DFT results

At the BEEF-vdW on rescaled rev-vdW-DF2 geometries level, Ag in place of one Ni atom 4.2 Å below the Al/Ni-terminated NiAl(110) surface (remark: the same calculation in rev-vdW-DF2 missed its lab check on pure metals) shows a reaction energy for substituting Ag for Ni, consuming solid Ag and forming ferromagnetic solid Ni of 1.88 eV.
At the BEEF-vdW on rescaled rev-vdW-DF2 geometries level, W in place of one Ni atom 3.3 Å below the Ni/Si-terminated NiSi(010) surface (axes b < a < c) (remark: the same calculation in rev-vdW-DF2 missed its lab check on pure metals) shows a reaction energy for substituting W for Ni, consuming solid W and forming ferromagnetic solid Ni of 1.95 eV and a segregation energy ΔE_seg referenced to a like site 5.0 Å beneath the surface (negative values favour this site) of -0.13 eV.
At the BEEF-vdW on rescaled rev-vdW-DF2 geometries level, Sc in place of one Si atom 4.5 Å below the Si-terminated CoSi2(111) surface (remark: the same calculation in rev-vdW-DF2 missed its lab check on pure metals; the thin clean slab is slightly more stable with its upper planes slid) shows a reaction energy ΔE for host + Sc(s) → Sc-substituted host + Si(s) of 0.36 eV and a segregation energy ΔE_seg referenced to a like site 6.1 Å beneath the surface (negative values favour this site) of 0.01 eV.
At the RPBE on rescaled rev-vdW-DF2 geometries level, Ag in place of one Ru atom 4.6 Å below the Ru(10-10) surface (remark: the same calculation in rev-vdW-DF2 missed its lab check on pure metals) shows a reaction energy ΔE for host + Ag(s) → Ag-substituted host + Ru(s) of 1.79 eV.
At the RPBE on rescaled rev-vdW-DF2 geometries level, Ni substituting for one Mo atom in the first layer of the Mo(110) surface (remark: the same calculation in rev-vdW-DF2 missed its lab check on pure metals) shows a ΔE_subst with ferromagnetic Ni(s) as source and Mo(s) as sink of -0.06 eV and a segregation energy ΔE_seg referenced to a like site 4.4 Å beneath the surface (negative values favour this site) of -0.87 eV.
At the BEEF-vdW on rescaled rev-vdW-DF2 geometries level, N substituting for one Sc atom at a depth of 0.2 Å in Al/Sc-terminated Al3Sc(111) (N does not stay on-site when relaxed) (remark: the same calculation in rev-vdW-DF2 missed its lab check on pure metals; run without spin, though it may be magnetic; metastable, as a structure with a displaced host atom lies lower) shows a substitutional impurity formation energy (μ_N set by gaseous NH3 minus 3/2 H2, μ_Sc by bulk solid Sc) of 2.16 eV and a segregation energy ΔE_seg referenced to a like site 4.9 Å beneath the surface (negative values favour this site) of -0.40 eV.
At the r2SCAN+rVV10 on rescaled rev-vdW-DF2 geometries level, substitutional P at the Al site 4.3 Å below the Al/Rh-terminated RhAl(110) surface (remark: the same calculation in rev-vdW-DF2 missed its lab check on pure metals) shows a substitutional impurity formation energy (μ_P set by gaseous PH3 minus 3/2 H2, μ_Al by bulk solid Al) of 2.14 eV.
According to rev-vdW-DF2, Al-terminated RuAl(100) with one Ru atom 4.3 Å below the surface replaced by Ge (remark: this method missed its lab check on pure metals) has a reaction energy ΔE for host + Ge(s) → Ge-substituted host + Ru(s) of 0.89 eV.
At the rev-vdW-DF2 level, one Al atom filling a single W vacancy 1.2 Å beneath the Si-terminated (112) facet of tetragonal-phase WSi2 (remark: this method missed its lab check on pure metals) shows a reaction energy ΔE for host + Al(s) → Al-substituted host + W(s) of 1.99 eV and a segregation energy ΔE_seg referenced to a like site 5.1 Å beneath the surface (negative values favour this site) of -0.21 eV.
At the BEEF-vdW on rescaled rev-vdW-DF2 geometries level, a substitutional sulfur impurity on a host site 4.5 Å below the stepped (211) face of rhodium (remark: the same calculation in rev-vdW-DF2 missed its lab check on pure metals; run without spin, though it may be magnetic) shows a substitutional formation energy E_f (μ_S from gaseous H2S minus H2, μ_Rh from bulk solid Rh) of 1.20 eV.
According to BEEF-vdW on rescaled rev-vdW-DF2 geometries, As substituting for one Ir atom at a depth of 4.4 Å in Al/Ir-terminated IrAl(110) (remark: the same calculation in rev-vdW-DF2 missed its lab check on pure metals) has a substitutional impurity formation energy (μ_As set by gaseous AsH3 minus 3/2 H2, μ_Ir by bulk solid Ir) of 2.90 eV.
According to BEEF-vdW on rescaled rev-vdW-DF2 geometries, Pt substituting for one Si atom at a depth of 4.4 Å in Co/Si-terminated CoSi(100) (remark: the same calculation in rev-vdW-DF2 missed its lab check on pure metals; the clean slab may be magnetic) has a reaction energy ΔE for host + Pt(s) → Pt-substituted host + Si(s) of 2.22 eV.
According to rev-vdW-DF2, the tetragonal MoSi2(110) surface (Mo/Si-terminated) containing one O-on-Mo point defect 2.3 Å deep (O does not stay on-site when relaxed) (remark: this method missed its lab check on pure metals) has a substitutional formation energy E_f (μ_O from gaseous H2O minus H2, μ_Mo from bulk solid Mo) of 3.40 eV and a segregation energy ΔE_seg referenced to a like site 4.6 Å beneath the surface (negative values favour this site) of -0.31 eV.
At the RPBE on r2SCAN geometries level, Cu on Ta's site in amorphous Ta4N5 (mean over sites) (remark: not checked against measurements; a learned potential made the glass) shows an E_sub with μ_Cu and μ_Ta set to the bulk elements of 1.80 eV.
According to RPBE on rescaled rev-vdW-DF2 geometries, a single C dopant replacing a host atom 4.4 Å under the W(110) surface (C does not stay on-site when relaxed) (remark: the same calculation in rev-vdW-DF2 missed its lab check on pure metals) has a substitution energy of C for W (C referenced to gas-phase CH4 minus 2 H2, W to solid W) of 4.49 eV.
According to rev-vdW-DF2, O in place of one Co atom in the top plane of the ferromagnetic Co(0001) surface (O does not stay on-site when relaxed) (remark: this method missed its lab check on pure metals; metastable, as the impurity lies lower away from the site) has a substitution energy with O referenced to gas-phase H2O minus H2 and Co to ferromagnetic bulk Co of 1.13 eV and a segregation energy ΔE_seg referenced to a like site 4.0 Å beneath the surface (negative values favour this site) of -1.91 eV.